DFT results

PET-OMAD-S (machine-learned potential) predicts that HfPtPdZn (I-4m2) has a softest optical mode frequency at q = 0 (negative if unstable) of 108.5 cm-1. PET-OMat-S (machine-learned potential) predicts that Nb2YGe2 (I4/mmm, No. 139) has a B0 of 122 GPa. r2SCAN predicts that palladium monogermanide (R-3m, No. 166) has an E_f of -0.21 eV/atom. OFR2 predicts that InCdPd10 (C2/m, No. 12) has a volume per atom of 15.3 Å³ per atom. HSE06 predicts that ordered Ba2ZnSb1.5P0.5 (Cm, No. 8) has an average distance from the Sb site to its 2 nearest neighbors of 2.797 angstrom. PBEsol gives strontium orthovanadate (R-3m, No. 166) an orientationally averaged electronic relative permittivity εr,∞ of 3.913, a static refractive index n(0) averaged over directions of 1.978 and an extraordinary minus ordinary refractive index of 0.012. HSE06 gives CdHg2ZnS4 (I-42m) a volume per atom of 24.2 Å³ per atom. rVV10 gives Bi3AsO4F4 (P1) a volume per atom of 17.7 Å³ per atom. SevenNet-l3i5 (machine-learned potential) predicts that In3CuP2S2 (P-4m2, No. 115) has a Voigt–Reuss–Hill shear modulus of 29.50 GPa, a Young's modulus (Voigt–Reuss–Hill average) of 76.78 GPa, an elastic tensor component C11 of 116.5 GPa, an elastic tensor component C12 of 35.80 GPa, an elastic tensor component C13 of 49.88 GPa and an elastic tensor component C33 of 80.26 GPa. PBEsol gives InAl3BN5 (R3m) an E_f of -0.82 eV/atom. PET-MAD-S 1.6+D3(BJ) (machine-learned potential) gives HgZn3S3Te (R3m) (-1.6% uniaxial strain along [1-100]) an energy difference ΔE with respect to the unstrained lattice of 1.200 meV/atom and an axial stress under uniaxial loading (tensile positive) of -0.992 GPa. optB88-vdW gives Rb4AuBr2Cl (P2/m) (remark: doubtful) a me* of 0.62 m0.